Simulation summary

formula & theory & remark & result \\
\hline
single Sb atom adsorbed at the B step edge (triangular microfacet) of Al(111) & r2SCAN+rVV10 & this method missed its lab check on barriers & hopping barrier on the upper terrace 0.197 eV; hopping barrier along the step's foot 0.526 eV; barrier for descending the step by a hop, from its upper edge 0.453 eV; Ehrlich-Schwoebel barrier by a hop (descent saddle less terrace saddle) 0.080 eV \\
a single In adatom at an A step (with a square microfacet) of Ag(111) & r2SCAN+rVV10 & this method missed its lab check on barriers & hopping barrier on the upper terrace 0.047 eV; hopping barrier along the step's foot 0.208 eV; barrier for descending the step by a hop, from its upper edge 0.288 eV; Ehrlich-Schwoebel barrier by a hop (descent saddle less terrace saddle) 0.267 eV; barrier for descending the step by exchange, from its upper edge 0.196 eV; Ehrlich-Schwoebel barrier by exchange (descent saddle less terrace saddle) 0.175 eV \\